Simulation summary

According to PBE0-D4//rev-vdW-DF2, the sublimation 1/2 Al2(C5H8N3)2(Me)4(s) → AlC7H14N3(g) (C5H8N3 has SMILES C1CN2CC[N-]C2=N1) (molecular crystal, space group P-1, 2 formula units per primitive cell, an ordered model of a disordered crystal) (remark: the same calculation in rev-vdW-DF2 missed its lab check on differences between like compounds) has a magnitude of the static lattice energy (vibrations neglected) of 204.1 kJ mol⁻¹ and a ΔH_sub(298 K) estimated as ΔE_static − 2RT of 199.2 kJ mol⁻¹.
According to PBE0-D4//rev-vdW-DF2, solid Cd(C8H20N2)(hfac)2 (C8H20N2 has SMILES CCN(C)CCN(C)CC) (disordered molecular crystal modeled as ordered, space group P21/c, 4 formula units in the primitive cell) (remark: the same calculation in rev-vdW-DF2 missed its lab check on differences between like compounds) has a magnitude of the static lattice energy (vibrations neglected) of 114.3 kJ mol⁻¹, a ΔH_sub(298 K) estimated as ΔE_static − 2RT of 109.4 kJ mol⁻¹ and a DFT-D4 dispersion term in the electronic sublimation energy of 117.1 kJ mol⁻¹.